Compound & Space group & System & Theory & Remark & Energy relative to the Imm2 ordering [meV atom⁻¹] \\
\hline
monoclinic ScInGaN₃ & C2/c, #15 & - & DFT (LDA) & doubtful: it includes the strain energy of another functional's geometry & -0.504 \\
orthorhombic SrPbRu₂O₆ & Pmma, #51 & Pmma chemical order, 67% hetero-pairs & DFT (LDA) & doubtful: it includes the strain energy of another functional's geometry & 3.417 \\
orthorhombic LaLuAl₂O₆ & Pmma, #51 & Pmma chemical order, 33% hetero-pairs & MACE-MPA-0 (machine-learned potential) & - & 7.889 \\
monoclinic Ga₂AlAs₃ & Cc, #9 & - & DFT-PBE & doubtful: it includes the strain energy of another functional's geometry & -0.041 \\
monoclinic MgZn₂S₃ & Cc, #9 & - & DFT-PBEsol & doubtful: it includes the strain energy of another functional's geometry & -0.337 \\
Al2GaP3 & Cc & - & PET-OMat-S (machine-learned potential) & - & -0.008 \\
orthorhombic ordered Sn₀.₂₅Ge₀.₅Si₀.₂₅O₂ & Pmm2, #25 & - & DFT (LDA) & doubtful: it includes the strain energy of another functional's geometry & 2.328 \\
monoclinic Ga₃P₂As & Cc, #9 & - & DFT-PBE & - & -0.411 \\
Al3P2As & Cc & - & LAK & doubtful: it includes the strain energy of another functional's geometry & -0.339 \\
orthorhombic MgAl₂ZrO₆ & Pmma, #51 & Pmma chemical order, 33% hetero-pairs & rigid-ion Morse (force field) & - & 6.828 \\
monoclinic In₃AsSb₂ & Cm, #8 & atomic ordering with Cm symmetry & DFT-PBE & - & 0.000 \\
orthorhombic GaScAl₂O₆ & Pmma, #51 & Pmma chemical order, 67% hetero-pairs & rSCAN & doubtful: it includes the strain energy of another functional's geometry & 14.64 \\
monoclinic Cu₃BrI₂ & Cc, #9 & - & HSEsol & doubtful: it includes the strain energy of another functional's geometry & -0.216 \\
monoclinic In₂GaP₃ & Cc, #9 & - & DFT (r2SCAN) & doubtful: it includes the strain energy of another functional's geometry & -3.218 \\
B3As2Sb & Cc & - & DFT-PBE & - & -2.389 \\
monoclinic ordered Ta₀.₇₅Nb₀.₂₅N & C2/m, #12 & - & DFT-PBE & doubtful: it includes the strain energy of another functional's geometry & -0.349 \\